LiFe2F6 in P42nm
functional: r2SCAN+U
average voltage for complete lithium deintercalation: 3.86 V

tetragonal SnRu$_{5}$W$_{2}$B$_{2}$ in P4/mbm
functional: DFT (PBE)
V/N: 13.2 Å³ per atom

orthorhombic As$_{2}$Se$_{2}$S in Pmn2$_{1}$
functional: HSE06+D3
formation energy per atom: -0.08 eV/atom

tetragonal FeCoBa$_{3}$O$_{7}$ in I4mm
functional: r2SCAN meta-GGA
formation energy per atom: -2.19 eV/atom

orthorhombic CrAgF$_{5}$ in Pmmm
functional: r2SCAN+U
net magnetization: 0.00 μB/atom

hexagonal CdHgSr in P6$_{3}$/mmc
functional: r2SCAN meta-GGA
net magnetization: 0.00 μB/atom

tetragonal lead tin fluoride in P4/nmm
functional: HSE06 hybrid DFT
net magnetization: 0.00 μB/atom

Pd5Pt4Pb in Cmmm
functional: DFT (PBE)
energy above the convex hull of competing phases: 32 meV atom⁻¹